Simulation summary

Task: estimate the DFT-PBEsol result for Na2KAsO4 (I-42m).
Answer: volume per atom 15.0 Å^3/atom

Task: estimate the rMS-RPBEl result for a 2D sheet of MoWSeTe3 (remark: doubtful).
Answer: EA 3.85 eV

Task: estimate the OFR2 result for PtPd5As (P4/mmm).
Answer: DOS near EF (about ±0.4 eV) 0.823 states/eV per atom

Task: estimate the DFT (r2SCAN) result for a neutral Cd vacancy (site 3 of 5) in Cd5ZnSTe5 (P3m1) (36-atom cell) (remark: doubtful: the moment doesn't fit the electron count, so bands are partly filled on this k-mesh).
Answer: total spin moment per cell 0.948 μ_B and largest single-site spin moment (m_max) 0.162 μ_B

Task: estimate the DFT-PBEsol result for the (110) surface of Ti5Pd (P4/mmm) (4.1 Å film).
Answer: γ_surf 1.82 J/m²

Task: estimate the DFT (r2SCAN) result for a hydrogen substitutional on oxygen (site 1 of 3) in Ruddlesden-Popper Fe2Sr3O7 (1 in 28).
Answer: DOS near EF (about ±0.4 eV) 0.110 states/eV per atom, total spin moment per cell 32.56 μ_B and largest single-site spin moment (m_max) 3.494 μ_B

Q: What does r2SCAN+SOC give for NiSc2Mg (P4/mmm)?
A: The DOS near EF (about ±0.4 eV) is 0.716 states/eV per atom.

Q: What does SCAN+rVV10 give for the (11-20) face of InNi2CoSb (P-6m2) (6.2 Å film) (remark: doubtful: it includes the strain energy of another functional's geometry)?
A: The γ_surf is 1.47 J/m².

Q: What does DFT-PBEsol give for the (10-10) face of HfNbCSn (P63mc) (8.4 Å film)?
A: The DOS near EF (about ±0.2 eV) is 0.716 states/eV per atom.

Task: estimate the hybrid DFT (HSE06) result for neutral zirconium on the germanium site (site 1 of 3) in Ni6ZrGe6 (P-31m) (39-atom cell).
Answer: DOS near EF (about ±0.4 eV) 0.419 states/eV per atom

Task: estimate the HSEsol result for LaNa2SbS4 (P2/m).
Answer: theoretical band gap Eg 1.81 eV

Q: What does DFT (r2SCAN) give for a neutral germanium monovacancy in Cu3La2Ge (Fmmm) (36-atom cell)?
A: The average outward relaxation of the first-neighbor shell around the defect is 0.113 Å and the maximum displacement of a host atom from its unrelaxed position is 0.127 Å.

Q: What does hybrid DFT (HSE06) give for the (110) face of Cu4Pd5 (I4/mmm) (22.7 Å film) (remark: doubtful: it includes the strain energy of another functional's geometry)?
A: The γ_surf is 1.44 J/m².

Q: What does DFT (r2SCAN) give for AgCu19 (P-1)?
A: The DOS near EF (about ±0.4 eV) is 0.282 states/eV per atom.

Task: estimate the DFT (r2SCAN) result for a phosphorus substitutional on oxygen (3-fold site) in PrC3O6H3 (R3m) (1 in 12).
Answer: total spin moment per cell 5 μ_B and largest single-site spin moment (m_max) 1.877 μ_B

Q: What does DFT-PBEsol give for a (111) film of CoPt3 (about 11 Å thick, with Ti for the outermost Co)?
A: The magnetization M is 0.43 μB/atom.

Q: What does DFT-PBEsol give for PbSn4Te5 (C2/m)?
A: The cell length a is 7.737 Å, the unit-cell parameter b is 4.466 Å and the lattice constant c is 18.44 Å.

Q: What does MACE-MPA-0 (machine-learned potential) give for potassium hydrogen selenite (P-1)?
A: The volume per atom is 16.0 Å^3/atom.

Q: What does PET-OMat-S (machine-learned potential) give for AlPt2Hf2Sb (I-42d)?
A: The K0 is 147 GPa.

Q: What does hybrid DFT (HSE06) give for the (100) face of Al2AgTi (I-4m2) (9.7 Å film) (remark: doubtful: it includes the strain energy of another functional's geometry)?
A: The γ_surf is 1.68 J/m².

When undoped La2O3 (P-3m1) is measured, the band gap is 5.4 eV.
Q: What does DFT-PBEsol give for a silicon substitutional on oxygen (6-fold site) in hexagonal lanthanum oxide (16.7% Si)?
A: The theoretical maximum gap around the Fermi energy is 0.705 eV and the theoretical ε(lowest unoccupied) − ε(highest occupied) is 0.000 eV.

Task: estimate the DFT (r2SCAN) result for the neutral gold self-interstitial in In2CuAu9 (P4/mmm) (24-atom cell).
Answer: maximum displacement of a host atom from its unrelaxed position 2.812 Å

Q: What does PBEsol+D3(BJ) give for a neutral F interstitial in BeH2 (I-42d) (48-atom cell, from the pure elements) (remark: doubtful: it includes the strain energy of another functional's geometry)?
A: The ΔEf is -2.29 eV.

Task: estimate the PBEsol+DMFT result for a 2D sheet of NbTiSe (P4/nmm) (2 layers).
Answer: theoretical band gap Eg 0.00 eV